DFT results

[HSE06] TaNi7 (P-6m2), Cu substituting for Ni (site 1 of 3), 1 in 21: density of states within about 0.4 eV of the Fermi level = 0.555 states/eV per atom
[r2SCAN] Ta2Si (tantalum silicide) (I4/mcm, No. 140), Mg_Ta, 1 of 16 replaced: density of states within about 0.4 eV of the Fermi level = 0.520 states/eV per atom
[LDA] MgMnGe (magnesium manganese germanide) (P4/nmm, No. 129), (100) face, 3.8 Å slab (remark: doubtful: it includes the strain energy of another functional's geometry): surface energy = 1.51 J/m2
[vdW-DF-cx] Mg2C (magnesium carbide) (Fm-3m, No. 225), Rh_Mg, 2.5% Rh doping (remark: doubtful: the cell's symmetry or starting geometry may have kept it from a lower structure): net spin moment of the cell = 2.981 μB, largest spin moment on one atom = 1.060 μB
[HSE03] (100) Ag2 Cu1 P1 S4 surface (I-4, No. 82), 8.3 Å slab: calculated smallest direct gap = 2.337 eV
[r2SCAN] Sc-Fe-Al compound ScFeAl (Amm2, No. 38), V_Fe^× (site 2 of 3), simulation box of 36 atoms: density of states within about 0.4 eV of the Fermi level = 0.631 states/eV per atom, spin polarisation near the Fermi level = -26.97 %, net spin moment of the cell = 17.35 μB, largest spin moment on one atom = 2.533 μB
[LDA] MgCr5Se8 (magnesium chromium selenide) (I-4m2, No. 119), Cl_Se (next to 4 Cr), 1 of 16 replaced (remark: doubtful: it includes the strain energy of another functional's geometry): substitution energy = -0.75 eV
[HSE06] Al1 Ca2 Ge1 P1 (P2_1/m, No. 11), Hg_Al, 25% Hg doping: calculated widest gap near the Fermi level = 0.282 eV, calculated gap between filled and empty levels = 0.000 eV
[r²SCAN+rVV10] fergusonite CaMoO4, Re_Mo, 1 of 4 replaced: net spin moment of the cell = 1 μB, largest spin moment on one atom = 0.411 μB
[rVV10] SrMg4Ge3 (strontium magnesium germanide) (P4/mmm, No. 123), V_Ge^× (5-fold site), 32 atoms per supercell, pure elements as reference (remark: doubtful: it includes the strain energy of another functional's geometry): formation energy = 1.43 eV
[LDA] D024 ZrPt3: density of states within about 0.4 eV of the Fermi level = 0.210 states/eV per atom
[HSE06] Sc-Zr-Rh compound Sc5ZrRh4 (P4/mmm, No. 123), (110) face, 9.0 Å slab: calculated band gap = 0.00 eV